Formula & Space group & Case & lab value & Functional & Remark & Result \\
\hline
AlZnMg₂ & P6₃/mmc, hexagonal & - & - & HSE06 & - & electronic density of states near the Fermi level (within about 0.2 eV) 0.277 states/eV per atom \\
RbPtO6Cl & P312 & - & - & r²SCAN & doubtful & electron band mass 1.62 m_0 \\
Al₄SrBaS₄Se₄ & C222, orthorhombic & at 4 GPa & - & PET-OMat-S (machine-learned potential) & - & volume per atom 24.5 Å3/atom \\
zincblende boron phosphide & - & - & formation enthalpy = -27.6 kcal/mol (cubic, 298 K) & r²SCAN & - & formation energy from the elements -0.49 eV per atom \\
tetrapalladium sulfide & P4̄2₁c, tetragonal & uniaxial strain ∥ [110]: +2% & - & r²SCAN & - & volume per atom 15.0 Å3/atom \\
Pb₂CsRbAs₂ & C2/m, monoclinic & - & - & HSE06 & - & Voigt–Reuss–Hill shear modulus 13.30 GPa; Hill Young's modulus E_H 33.74 GPa; Poisson's ratio (Hill) 0.268; polycrystalline longitudinal sound velocity 2.664 km s⁻¹; transverse elastic wave velocity in the polycrystal 1.499 km s⁻¹; Debye temperature Θ_D from the average sound velocity 149.6 K \\
Mg₃Be₂Se₅ & R3m, rhombohedral & - & - & rev-vdW-DF2 & - & formation energy from the elements -1.02 eV per atom \\
Pb₂CGe & P6₃mc, hexagonal & - & - & PET-MAD-S 1.6 (machine-learned potential) & without LO-TO splitting & ω_max(Γ) 449 cm-1 \\
Rh₃V₂Mg & P4/mmm, tetragonal & - & - & PBEsol & without LO-TO splitting & ω_max(Γ) 294 cm-1 \\
AlCuRu & Cmcm, orthorhombic & - & - & MACE-MPA-0 (machine-learned potential) & - & volume per atom 13.3 Å3/atom \\
Ga₅In₂P₇ & I4̄m2, tetragonal & - & - & r²SCAN & - & harmonic mean of the directional hole effective masses 0.231 m_0 \\
AlGa₃PAs₃ & Pmm2, orthorhombic & uniaxial strain ∥ [010]: -1.5% & - & vdW-DF3-opt1 & - & calculated lowest direct bandgap 0.816 eV \\
Zn₄CuPdLa₂ & Amm2, orthorhombic & - & - & vdW-DF-cx & - & electronic density of states near the Fermi level (within about 0.2 eV) 0.460 states/eV per atom \\
Li₃Cs₂I₅ & C2/m, monoclinic & at 8 GPa & - & N12-SX & - & calculated energy band gap 4.19 eV \\
CdNi₄Yb & F4̄3m, cubic & -2% biaxial strain parallel to (111) & - & r²SCAN & without LO-TO splitting & ω_max(Γ) 325 cm-1 \\
PbSn2Se2Te & P3m1 & - & - & HSE06 & doubtful: the cell may not be fully relaxed & calculated lowest direct bandgap 0.231 eV \\